Calculated properties

PBE+D3(BJ) run on WMoSe4 (space group Pm) finished: average volume per atom = 20 Å^3/atom
DFT (r2SCAN) run on SiGe7 (space group Cm, No. 8), -2% (010) biaxial strain finished: average volume per atom = 22 Å^3/atom
PET-OMAD-S (machine-learned potential) run on W2TeO9 (space group Cmmm, No. 65), at a pressure of 10 GPa finished: average volume per atom = 14 Å^3/atom
PBE+D3(BJ) run on WMoS2Se2 (space group P3m1, No. 156), +1.5% (0001) biaxial strain finished: average volume per atom = 19 Å^3/atom